| formula | symmetry | functional | remark | ΔH_mix relative to BaPbNb2O6 (P4/mmm) and BaPbZr2O6 (P4/mmm) [meV/atom] |
|---|---|---|---|---|
| Ba2Pb2ZrNb3O12 | I4mm | GGA-PBE | doubtful: it includes the strain energy of another functional's geometry | 12.09 |